DFT-r2SCAN run on La₃TiAl₈ (R3m, no. 160) (remark: metallic, and in good metals electrons carry most of the heat) finished: K/G = 1.65, compressional wave velocity = 5.46 km/s, sound velocity vT (shear mode) = 3.16 km/s, average acoustic velocity = 3.51 km/s, Debye temperature TD = 378 K, minimum lattice contribution to the thermal conductivity = 0.86 W/mK
DFT-r2SCAN run on Zr2TiNi3PdAs4 (Pm) (remark: metallic, and in good metals electrons carry most of the heat) finished: K/G = 2.17, compressional wave velocity = 5.50 km/s, sound velocity vT (shear mode) = 2.94 km/s, average acoustic velocity = 3.28 km/s, Debye temperature TD = 387 K, minimum lattice contribution to the thermal conductivity = 0.99 W/mK
DFT-r2SCAN run on ZrCu2Ag (Fm-3m) (remark: metallic, and in good metals electrons carry most of the heat) finished: K/G = 3.39, compressional wave velocity = 4.67 km/s, sound velocity vT (shear mode) = 2.15 km/s, average acoustic velocity = 2.42 km/s, Debye temperature TD = 289 K, minimum lattice contribution to the thermal conductivity = 0.80 W/mK
r²SCAN+rVV10 run on NaSn₂Cl₅ (Pnnm, no. 58) finished: K/G = 1.73, compressional wave velocity = 3.03 km/s, sound velocity vT (shear mode) = 1.73 km/s, average acoustic velocity = 1.92 km/s, Debye temperature TD = 193 K, minimum lattice contribution to the thermal conductivity = 0.41 W/mK
DFT-r2SCAN run on Ca₄GeSb (P4/mmm, no. 123) (remark: metallic, and in good metals electrons carry most of the heat) finished: K/G = 1.58, compressional wave velocity = 4.79 km/s, sound velocity vT (shear mode) = 2.81 km/s, average acoustic velocity = 3.11 km/s, Debye temperature TD = 292 K, minimum lattice contribution to the thermal conductivity = 0.57 W/mK
DFT-r2SCAN run on scheelite-type AgTcO₄ finished: K/G = 3.69, compressional wave velocity = 3.51 km/s, sound velocity vT (shear mode) = 1.57 km/s, average acoustic velocity = 1.77 km/s, Debye temperature TD = 221 K, minimum lattice contribution to the thermal conductivity = 0.65 W/mK
DFT-r2SCAN run on YbCo₂Al₈ (Pbam, no. 55) (remark: metallic, and in good metals electrons carry most of the heat) finished: K/G = 1.38, compressional wave velocity = 6.61 km/s, sound velocity vT (shear mode) = 4.02 km/s, average acoustic velocity = 4.44 km/s, Debye temperature TD = 528 K, minimum lattice contribution to the thermal conductivity = 1.3 W/mK
DFT-r2SCAN run on TiTaGaC (P-6m2, no. 187) (remark: metallic, and in good metals electrons carry most of the heat) finished: K/G = 1.48, compressional wave velocity = 6.11 km/s, sound velocity vT (shear mode) = 3.64 km/s, average acoustic velocity = 4.03 km/s, Debye temperature TD = 500 K, minimum lattice contribution to the thermal conductivity = 1.3 W/mK
DFT-r2SCAN run on Li₈Bi₂PdO₁₀ (C2/m, no. 12) finished: K/G = 1.40, compressional wave velocity = 5.32 km/s, sound velocity vT (shear mode) = 3.22 km/s, average acoustic velocity = 3.56 km/s, Debye temperature TD = 487 K, minimum lattice contribution to the thermal conductivity = 1.4 W/mK
DFT-r2SCAN run on Y₂IrPd₃Ge₄ (P4mm, no. 99) (remark: metallic, and in good metals electrons carry most of the heat) finished: K/G = 3.89, compressional wave velocity = 4.53 km/s, sound velocity vT (shear mode) = 1.98 km/s, average acoustic velocity = 2.24 km/s, Debye temperature TD = 254 K, minimum lattice contribution to the thermal conductivity = 0.68 W/mK
DFT-r2SCAN run on TiFeRuAl (F-43m, no. 216) (remark: metallic, and in good metals electrons carry most of the heat) finished: K/G = 1.70, compressional wave velocity = 6.70 km/s, sound velocity vT (shear mode) = 3.85 km/s, average acoustic velocity = 4.28 km/s, Debye temperature TD = 536 K, minimum lattice contribution to the thermal conductivity = 1.4 W/mK
DFT-r2SCAN run on TiFeCoSi (F-43m, no. 216) (remark: metallic, and in good metals electrons carry most of the heat) finished: K/G = 1.64, compressional wave velocity = 7.46 km/s, sound velocity vT (shear mode) = 4.33 km/s, average acoustic velocity = 4.80 km/s, Debye temperature TD = 632 K, minimum lattice contribution to the thermal conductivity = 1.8 W/mK